Computed values

When a $\mathrm{S_{Br}}$ center in rock-salt RbBr (with 25% sulfur) is calculated with r²SCAN, the total spin moment per cell is 1 μB and the maximum site-projected spin moment is 0.545 μB.
When a $\mathrm{Co_{Cu}}$ center in NaCuSe in P4/nmm (site fraction 1/8) is calculated with GGA-PBEsol, the total spin moment per cell is 2.074 μB and the maximum site-projected spin moment is 1.578 μB.
When a $\mathrm{Ga_{W}}$ center (next to 3 S and 3 Te) in W$_2$S$_3$Te in R3m (site fraction 1/8) is calculated with GGA-PBEsol (remark: doubtful), the total spin moment per cell is 0.057 μB and the maximum site-projected spin moment is 0.025 μB.
When a neutral $\mathrm{v_{Si}}$ center (site 5 of 7) in Ge$_5$Si$_7$ in Cm (periodic cell with 36 atoms) is calculated with GGA-PBEsol (remark: doubtful), the total spin moment per cell is 0.333 μB and the maximum site-projected spin moment is 0.062 μB.
We ran GGA-PBEsol on a $\mathrm{Cd_{Ga}}$ center in calcite-type GaBO$_3$ (site fraction 1/8) and found that its total spin moment per cell is 1 μB and its maximum site-projected spin moment is 0.074 μB.
When a $\mathrm{As_{Te}}$ center in K$_4$SnTe$_4$ in P$\bar{4}$3m (with 25% arsenic) is calculated with GGA-PBEsol, the total spin moment per cell is 1 μB and the maximum site-projected spin moment is 0.330 μB.
We ran vdW-DF2 on a $\mathrm{Cd_{Fe}}$ center in R-phase BiFeO$_3$ (site fraction 1/6) and found that its total spin moment per cell is 4 μB and its maximum site-projected spin moment is 3.834 μB.
When a neutral $\mathrm{F_{i}}$ center in LiCuAl$_{10}$O$_{16}$ in P2/m (periodic cell with 28 atoms) is calculated with PBE+D4 (remark: doubtful: the run may have ended in a false, metastable or unconverged electronic or spin state), the total spin moment per cell is 0.000 μB and the maximum site-projected spin moment is 0.000 μB.
When a $\mathrm{Co_{Si}}$ center (next to 4 Ge) in SiGe in Amm2 (-1.2% biaxial strain in the (100) plane (cubic {110}), 1 in 16 substituted) is calculated with GGA-PBE (remark: doubtful: the moment doesn't fit the electron count, so bands are partly filled on this k-mesh), the total spin moment per cell is 0.667 μB and the maximum site-projected spin moment is 0.512 μB.
When a $\mathrm{Sb_{Ge}}$ center in CaGeN$_2$ in I$\bar{4}$2d (site fraction 1/8) is calculated with PBE+D3(BJ), the total spin moment per cell is 0.925 μB and the maximum site-projected spin moment is 0.122 μB.
When Si substituting for Ga (site 4 of 4) in Ga4TeSe3 in P3m1 (25% Si) is calculated with r2SCAN0 (remark: doubtful), the total spin moment per cell is 0.250 μB and the maximum site-projected spin moment is 0.072 μB.
We ran LDA on a $\mathrm{As_{S}}$ center in GeSiS$_4$ in I$\bar{4}$ (site fraction 1/20) and found that its total spin moment per cell is 1 μB and its maximum site-projected spin moment is 0.758 μB.
We ran rVV10 on a $\mathrm{Ag_{Co}}$ center in H$_2$CoO$_2$ in C2/m (site fraction 1/6) (remark: doubtful: the moment doesn't fit the electron count, so bands are partly filled on this k-mesh) and found that its total spin moment per cell is 3.182 μB and its maximum site-projected spin moment is 2.566 μB.
When a neutral $\mathrm{v_{Bi}}$ center (site 1 of 3) in a sheet of Bi$_3$SbTe$_6$ (periodic cell with 20 atoms) is calculated with PBEsol+D3 (remark: doubtful), the total spin moment per cell is 0.333 μB and the maximum site-projected spin moment is 0.057 μB.
When a $\mathrm{P_{Si}}$ center (site 2 of 3) in GeSi$_5$C$_5$Sn in R3 (site fraction 1/10) is calculated with GGA-PBE (remark: doubtful), the total spin moment per cell is 0.099 μB and the maximum site-projected spin moment is 0.016 μB.
When a $\mathrm{B_{C}}$ center in a sheet of C (with 12.5% boron) is calculated with r²SCAN (remark: doubtful), the total spin moment per cell is 0.167 μB and the maximum site-projected spin moment is 0.043 μB.
When C replacing N (C_N) (next to 3 Al and 1 Ga) in Al2GaInN4 in Pm, no. 6 (with 12.5% carbon) is calculated with GGA-PBE, the total spin moment per cell is 0.912 μB and the maximum site-projected spin moment is 0.316 μB.
When S substituting for I (site 2 of 2) in Cs2SnBr3I3 in Fmm2 (16.7% S) is calculated with r²SCAN, the total spin moment per cell is 1 μB and the maximum site-projected spin moment is 0.377 μB.
We ran PBE+D3(BJ) on Si substituting for Al (site 2 of 4) in Al4Se3S in P3m1 (1 in 16) (remark: doubtful) and found that its total spin moment per cell is 0.109 μB and its maximum site-projected spin moment is 0.004 μB.
We ran rev-vdW-DF2 on a $\mathrm{Ti_{Sb}}$ center (site 1 of 2) in GeSb$_2$Se$_4$ in R3m (with 25% titanium) and found that its total spin moment per cell is 1 μB and its maximum site-projected spin moment is 0.782 μB.
We ran GGA-PBE on a $\mathrm{C_{N}}$ center in willemite-II Si$_3$N$_4$ in I$\bar{4}$3d (site fraction 1/16) and found that its total spin moment per cell is 1 μB.
We ran r²SCAN on a neutral $\mathrm{v_{Al}}$ center in YAlO$_3$ in Pnma (periodic cell with 40 atoms) and found that its total spin moment per cell is 3 μB and its maximum site-projected spin moment is 0.457 μB.
When a neutral $\mathrm{F_{i}}$ center in Ge$_2$SbAlTe$_5$ in P3m1 (periodic cell with 36 atoms) is calculated with vdW-DF-cx (remark: doubtful: the moment doesn't fit the electron count, so bands are partly filled on this k-mesh), the total spin moment per cell is 0.565 μB and the maximum site-projected spin moment is 0.057 μB.
We ran HSE06+D3(BJ) on a neutral $\mathrm{v_{In}}$ center (site 2 of 3) in YSc$_2$In$_3$N$_6$ in Cm (periodic cell with 24 atoms) (remark: doubtful) and found that its total spin moment per cell is 3 μB.
When a neutral W vacancy in K2WO4 in C2/m (28-atom cell) is calculated with GGA-PBE, the total spin moment per cell is 6 μB and the maximum site-projected spin moment is 1.575 μB.
When a neutral $\mathrm{v_{Fe}}$ center in γ-NaFeO$_2$ (periodic cell with 32 atoms) is calculated with r²SCAN, the total spin moment per cell is 2 μB and the maximum site-projected spin moment is 3.766 μB.
We ran GGA-PBE on C substituting for N (site 4 of 6) in Sc3Ga2AlN6 in Cm (1 in 18) and found that its total spin moment per cell is 1 μB and its maximum site-projected spin moment is 0.302 μB.
When a $\mathrm{Ag_{Ba}}$ center in Ba$_2$LaTaO$_6$ in C2/m (site fraction 1/8) is calculated with r²SCAN, the total spin moment per cell is 1 μB and the maximum site-projected spin moment is 0.292 μB.
We ran AM05 on a neutral $\mathrm{Cu_{i}}$ center in KMgP in Cmme ((110) biaxial strain ε = -4.5% (indexed on the ordered crystal's axes), 24 atoms per cell) (remark: doubtful) and found that its total spin moment per cell is 0.914 μB.
We ran GGA-PBE on a neutral $\mathrm{N_{i}}$ center in GaAl$_4$N$_5$ in C2/m (periodic cell with 30 atoms) and found that its total spin moment per cell is 1 μB and its maximum site-projected spin moment is 0.212 μB.
When a vanadium-on-Ti substitution in HfTiCl$_8$ in P2 (site fraction 1/4) is calculated with r2SCAN+rVV10, the total spin moment per cell is 1 μB and the maximum site-projected spin moment is 0.917 μB.
We ran PBE+U on a neutral $\mathrm{Va_{V}}$ center in tetragonal zircon BiVO$_4$ (periodic cell with 36 atoms) and found that its total spin moment per cell is 1 μB and its maximum site-projected spin moment is 0.282 μB.